Simulation summary

- rock-salt YS in Fm-3m: r²SCAN + Boltzmann transport (remark: this method missed its lab check; the mean free path is too short for Boltzmann transport to be reliable) ρph(295 K) 23.6 micro-ohm cm, ρph(373 K) 30.2 micro-ohm cm, ρph(673 K) 54.5 micro-ohm cm
- diamond cubic silicon in Fd3̄m, cubic, N-vacancy complex, net spin 1 μB at charge 0 and 0 μB at charge -1: HISS (remark: the spin is unsure; such values missed their lab check) ΔE_rel at q = 0, initial geometry q = -1 0.40 eV, Huang-Rhys parameter for charge state 0, from the relaxed geometry of charge state -1 22, effective mode energy in charge state 0, one-dimensional 0/-1 configuration coordinate 18 meV, ΔE_rel at q = -1, initial geometry q = 0 0.24 eV, Huang-Rhys parameter for charge state -1, from the relaxed geometry of charge state 0 17, effective mode energy in charge state -1, one-dimensional 0/-1 configuration coordinate 15 meV
- gas-phase reaction Si(OCH3)3(CH2CH2CH3) + Si(O)(OSiH3)3 → Si(OCH3)3(CHCH2CH3) + Si(OH)(OSiH3)3, second reactant: a molecular model of a non-bridging oxygen, which is an Si-O radical; surface modeled: silica: collision theory for hard spheres 5 Å across (remark: not checked against measurements; no saddle was found, and the real rate may be far lower; a second search found a slower path, over a saddle) base-10 logarithm of an upper limit to the limiting high-pressure rate constant k∞ in cm³ molecule⁻¹ s⁻¹ at 100 °C -9.6, base-10 logarithm of an upper limit to the limiting high-pressure rate constant k∞ in cm³ molecule⁻¹ s⁻¹ at 200 °C -9.6, base-10 logarithm of an upper limit to the limiting high-pressure rate constant k∞ in cm³ molecule⁻¹ s⁻¹ at 300 °C -9.5, base-10 logarithm of an upper limit to the limiting high-pressure rate constant k∞ in cm³ molecule⁻¹ s⁻¹ at 400 °C -9.5
- HNO3 adsorbed on hydroxylated α-Al2O3(0001), with 15.3 bridging OH per nm², coverage 0.73 per nm², intact: r²SCAN+rVV10 Q_Bader(adsorbate), net -0.11 e, adsorption-induced change in vacuum level, ΔE_vac 0.96 eV